{"compound": "Mg3AuZn2", "space_group": "P4/mmm", "system": "(110) surface, thickness t = 9.3 Å", "method": "LDA (VWN)", "remark": "doubtful: it includes the strain energy of another functional's geometry", "specific surface energy [J m⁻²]": 0.93}
{"compound": "CuBiO3", "system": "(001)-oriented film, thickness ≈ 13 Å, indices referred to the ordered cell, As substituted for the outermost Bi", "method": "HSE06", "calculated smallest valence-to-conduction band gap at the same k-point [eV]": 1.847}
{"compound": "Sc2V2O7", "space_group": "C2/m", "system": "(010) surface, 13.3 Å film", "method": "PBEsol", "specific surface energy [J m⁻²]": 1.31}
{"compound": "AgZnGaTe3", "space_group": "Cm", "method": "HSE06", "calculated max. energy gap near E_F [eV]": 0.964, "calculated energy of the lowest unoccupied state relative to the highest occupied state [eV]": 0.964}
{"compound": "Cs2ReFBr5", "space_group": "I4mm", "system": "(100) surface, thickness t = 3.7 Å", "method": "HSE06", "remark": "not the ground state", "maximum atom-resolved spin moment [Bohr magnetons]": 1.651}
{"compound": "TaV2Fe3", "space_group": "P4/mmm", "method": "LDA", "D(E) averaged from about 0.2 eV below to about 0.2 eV above E_F [states/eV per atom]": 0.737}
{"compound": "Pt9Cu2In", "space_group": "P4/mmm", "system": "neutral Pt monovacancy (VPt) (site 1 of 4), cell size N_atoms = 24", "method": "r²SCAN", "D(E) averaged from about 0.4 eV below to about 0.4 eV above E_F [states/eV per atom]": 0.792}
{"compound": "SrLa2Ag6", "space_group": "P6/mmm", "method": "AM05", "remark": "doubtful: it includes the strain energy of another functional's geometry", "E_f [eV per atom]": -0.22}
{"compound": "SrHf3N4", "space_group": "P63/mmc", "system": "P at the N position (PN) (6-fold site), substitution level 1/24", "method": "PBEsol", "substitutional energy [eV]": 2.94}
{"compound": "FeNiZn2", "space_group": "P4mm", "method": "HSE06", "D(E) averaged from about 0.4 eV below to about 0.4 eV above E_F [states/eV per atom]": 0.288, "spin polarization near the Fermi level [%]": -28.95, "maximum atom-resolved spin moment [Bohr magnetons]": 3.196}
{"compound": "NbPt7", "space_group": "C2/m", "system": "neutral Pt monovacancy (VPt) (next to 1 Nb and 11 Pt), Pt-rich environment, 32 atoms per supercell", "method": "HSE06", "remark": "doubtful: it includes the strain energy of another functional's geometry", "defect formation energy [eV]": 1.99}
{"compound": "Ti2Rh4Ni2B", "space_group": "I4/mmm", "system": "(101) surface, 13.2 Å film", "method": "HSE06", "E_vac − E_F [eV]": 5.21}
{"compound": "BaZnIn4", "space_group": "P21/m", "system": "Sr at the Ba position (SrBa), substitution level 1/4", "method": "PBEsol", "D(E) averaged from about 0.4 eV below to about 0.4 eV above E_F [states/eV per atom]": 0.397}
{"compound": "Zr2Te", "space_group": "C2/m", "system": "neutral Te vacancy (site 2 of 2), 36-atom cell", "method": "r²SCAN", "D(E) averaged from about 0.4 eV below to about 0.4 eV above E_F [states/eV per atom]": 0.740}
{"compound": "K3RbCd2Cl4Br4", "space_group": "Amm2", "method": "MS1", "E_f [eV per atom]": -1.60}
{"compound": "Al5AsSb4", "space_group": "Imm2", "method": "HSE12s+SOC", "calculated smallest valence-to-conduction band gap at the same k-point [eV]": 1.472, "harmonic mean of the directional hole effective masses [m0]": 0.205}